Calculated properties

RuPd5GeSi2 (Amm2) was studied in PET-OMAD-S (machine-learned potential), where its mean atomic volume equals 14.2 Å³/atom.
Within rSCAN, the B_{Be} defect in Be2Ge2P3As (C2) (1 in every 8 substituted) (remark: doubtful: it includes the strain energy of another functional's geometry) is found to have a substitution energy E_sub of 1.63 eV.
Within LDA, a (001)-oriented film of Ca3Mg2In2 (slab thickness of about 10 Å, indexed in the ordered cell, Ca atoms nearest the surface replaced with Sr) is found to have a work function Φ of 1.10 eV.
The neutral V_{Se} defect (next to 1 Ag and 3 In) in AgIn4SbSe8 (R3m) (supercell of 28 atoms) was studied in N12, where its density of electronic states g(E) within roughly 0.4 eV on either side of the Fermi level equals 0.209 states/eV per atom.
Within HSE06, Ba2In2Bi2P (C2/m) (remark: doubtful: it includes the strain energy of another functional's geometry) is found to have a formation energy from the elements of -0.67 eV atom⁻¹.
H substituting for N in Ca4Pd2N (I4/mmm) (1 in 5) was studied in r2SCAN+rVV10, where its density of electronic states g(E) within roughly 0.4 eV on either side of the Fermi level equals 0.432 states/eV per atom.
Within HSE06, the (010) face of Mg5SSe4 (Immm) (5.4 Å thick) is found to have a γ_surf of 0.30 J/m².
RuAgF6 (P-31c) was studied in PBEsol, where its elastic stiffness constant C13 equals 9.47 GPa, its elastic stiffness constant C33 equals 26.84 GPa, its elastic stiffness constant C44 equals 11.01 GPa, its highest spin magnetic moment among all atomic sites equals 1.664 μB and its Hill-averaged Poisson ratio equals 0.254.
Within PET-MAD-S 1.6 (machine-learned potential), a freestanding sheet of Hf2TiTe6 (C2/m) (1L) (remark: doubtful: it includes the strain energy of another functional's geometry) is found to have a formation energy from the elements of -0.91 eV atom⁻¹.
Within HISS, the (100) face of CaPtPdGa2 (P4/nmm) (6.1 Å thick) (remark: doubtful) is found to have a density of electronic states g(E) within roughly 0.2 eV on either side of the Fermi level of 0.288 states/eV per atom.
CsPbI3 (Cmcm) was studied in TPSS, where its calculated smallest valence-to-conduction band gap at the same k-point equals 2.616 eV.
Within HSE06, Ag8Te23SI8 (P1) is found to have a calculated largest gap near E_F of 1.874 eV and a calculated occupied-unoccupied gap of 1.874 eV.
Ti2AgAl3 (Cmmm) was studied in LDA, where its frequency of the lowest Γ-point optical mode (negative values denote imaginary frequencies) equals 117.5 cm-1.
Within SevenNet-l3i5 (machine-learned potential), a neutral Ru vacancy (14-fold site) in Ta4WRu3 (I4/mmm) (32-atom cell, from the pure elements) is found to have an E_f of 1.77 eV.
A neutral Te vacancy (site 2 of 2) in WMoS2Te2 (P-3m1) (48-atom cell, from the pure elements) was studied in MS1 (remark: doubtful: it includes the strain energy of another functional's geometry), where its E_f equals 1.79 eV.
Within HSE06, Y5SbBi4 (Immm) is found to have a density of electronic states g(E) within roughly 0.4 eV on either side of the Fermi level of 0.109 states/eV per atom.